{"formula": "Si(111) with an on-top H monolayer (one per top Si) plus an additional 1.7 HF per nm²", "case": "recoil ejection of SiHF2 from the surface, recoil: 4.473 eV to whole SiHF2, direction: outward normal, surface attachment: 1 Si-Si bond, depth of group's Si below highest atom: 0.65 Å, cell: 1.15 nm², temperature: 0 K, one trajectory", "xc": "r2SCAN molecular dynamics", "kinetic energy of the SiHF2 along the normal (at 14.8 fs) [eV]": 3.77, "kinetic energy of the SiHF2 along the normal (at 31.3 fs) [eV]": 2.73, "kinetic energy of the SiHF2 along the normal (at 50.8 fs) [eV]": 1.75, "kinetic energy of the SiHF2 along the normal (at 77.8 fs) [eV]": 0.86, "kinetic energy of the SiHF2 along the normal (at 115.3 fs) [eV]": 0.41}